Computed values

r2SCAN predicts that Cu4 Y3 (Cmcm) has a mass density of 6.23 g/cm³ and a cohesive energy per atom of 4.19 eV atom⁻¹.

r²SCAN+rVV10 gives Ag2 Nb1 Ta1 Te5 (P1̄) a mass density of 8.07 g/cm³, a formation energy ΔEcp relative to the most competing phases of 46 meV/atom, a cohesive energy per atom of 4.08 eV atom⁻¹ and a D(EF) of 0.19 per eV per atom.

r2SCAN predicts that O2 V1 Yb1 (Fd3̄m) has a mass density of 9.19 g/cm³ and a cohesive energy per atom of 5.76 eV atom⁻¹.

r2SCAN predicts that B2 Nb7 (Pmmn) has a mass density of 8.23 g/cm³, a formation energy ΔEcp relative to the most competing phases of 26 meV/atom, a cohesive energy per atom of 6.75 eV atom⁻¹ and a D(EF) of 0.86 per eV per atom.

r2SCAN gives C3 Cr4 Nb1 (R3̄m) a mass density of 6.27 g/cm³, a formation energy ΔEcp relative to the most competing phases of 41 meV/atom, a cohesive energy per atom of 5.53 eV atom⁻¹ and a D(EF) of 0.22 per eV per atom.

r2SCAN predicts that C1 Cr1 Ta1 (P4/mmm) has a mass density of 11.53 g/cm³, a formation energy ΔEcp relative to the most competing phases of 53 meV/atom, a cohesive energy per atom of 6.76 eV atom⁻¹ and a D(EF) of 0.30 per eV per atom.

r2SCAN predicts that Pd1 Ru3 (R3̄m) has a mass density of 12.29 g/cm³, a formation energy ΔEcp relative to the most competing phases of 10 meV/atom, a cohesive energy per atom of 5.74 eV atom⁻¹ and a D(EF) of 0.91 per eV per atom.

r²SCAN+U gives Cr2 O6 Sb1 (P4₂/mnm) a mass density of 5.75 g/cm³, a formation energy ΔEcp relative to the most competing phases of 8 meV/atom and a D(EF) of 0.25 per eV per atom.

r2SCAN gives Mo3 N6 Zn1 (R3m) a mass density of 7.59 g/cm³ and a cohesive energy per atom of 5.12 eV atom⁻¹.

r2SCAN gives Ga2 Mo1 Si1 (C2/c) a mass density of 6.13 g/cm³, a formation energy ΔEcp relative to the most competing phases of 108 meV/atom, a cohesive energy per atom of 4.17 eV atom⁻¹ and a D(EF) of 0.17 per eV per atom.

r2SCAN predicts that Cs1 F12 Li3 Ti2 (P312) has a mass density of 1.24 g/cm³, a formation energy ΔEcp relative to the most competing phases of 125 meV/atom and a cohesive energy per atom of 4.80 eV atom⁻¹.

r²SCAN+rVV10 predicts that Cs8Pb3Sn2S4 (P1) has a mass density of 4.74 g/cm³, a formation energy ΔEcp relative to the most competing phases of 59 meV/atom and a cohesive energy per atom of 2.91 eV atom⁻¹.

r²SCAN+rVV10 gives Bi5 Ga2 Ge3 (Pm) a mass density of 7.66 g/cm³, a formation energy ΔEcp relative to the most competing phases of 59 meV/atom, a cohesive energy per atom of 3.04 eV atom⁻¹ and a D(EF) of 0.11 per eV per atom.

r2SCAN gives Al1 B15 C1 Mg1 (P2₁/c) (no spin) a mass density of 2.68 g/cm³ and a cohesive energy per atom of 5.93 eV atom⁻¹.

r²SCAN+U+rVV10 gives Mo2 O6 Sn1 (Pmn2₁) a mass density of 6.44 g/cm³, a formation energy ΔEcp relative to the most competing phases of 3 meV/atom and a D(EF) of 0.06 per eV per atom.

r²SCAN+rVV10 predicts that Bi2 Mg1 Pd1 (Amm2) has a mass density of 9.83 g/cm³, a formation energy ΔEcp relative to the most competing phases of 160 meV/atom, a cohesive energy per atom of 3.05 eV atom⁻¹ and a D(EF) of 0.51 per eV per atom.

r²SCAN+rVV10 predicts that NiZnAsBr (P3m1) has a mass density of 6.28 g/cm³, a formation energy ΔEcp relative to the most competing phases of 47 meV/atom, a cohesive energy per atom of 3.29 eV atom⁻¹ and a D(EF) of 0.29 per eV per atom.

r2SCAN predicts that CrTiO4 (I41md) has a mass density of 4.58 g/cm³, a cohesive energy per atom of 5.96 eV atom⁻¹ and a D(EF) of 0.121 per eV per atom.

r2SCAN predicts that Al1 O3 Sc1 (R3c) has a mass density of 4.08 g/cm³, a formation energy ΔEcp relative to the most competing phases of 55 meV/atom and a cohesive energy per atom of 6.76 eV atom⁻¹. Measurements on Al1 O3 Sc1 (perovskite, Pnma) find a density of 4.28 g/cm³.

r²SCAN+rVV10 predicts that GeSb2O7 (C2221) has a mass density of 6.66 g/cm³, a formation energy ΔEcp relative to the most competing phases of 62 meV/atom and a cohesive energy per atom of 4.51 eV atom⁻¹.

r²SCAN+rVV10 predicts that Ag1 Au1 S1 (P2₁/m) has a mass density of 8.52 g/cm³, a formation energy ΔEcp relative to the most competing phases of 69 meV/atom and a cohesive energy per atom of 3.40 eV atom⁻¹. Measurements on Ag1 Au1 S1 (petrovskaite) find a density of 9.44 g/cm³ (X-ray density).

vdW-DF3-opt2 gives Bi2 Ge1 Te4 (R3̄m) a mass density of 7.35 g/cm³ and a formation energy ΔEcp relative to the most competing phases of 4 meV/atom. Experimentally, Bi2 Ge1 Te4 (R-3m) has a density of 7.512 g/cm³ (trigonal, calculated from X-ray cell).

r²SCAN+U+rVV10 predicts that Fe2 Mn1 O4 (R3̄m) has a mass density of 4.81 g/cm³. Experiment gives Fe2 Mn1 O4 (spinel, Fd-3m) a density of 5 g/cm³ (X-ray density).

r2SCAN predicts that ScNi2B (P6222) has a mass density of 5.97 g/cm³, a formation energy ΔEcp relative to the most competing phases of 33 meV/atom, a cohesive energy per atom of 5.43 eV atom⁻¹ and a D(EF) of 0.19 per eV per atom.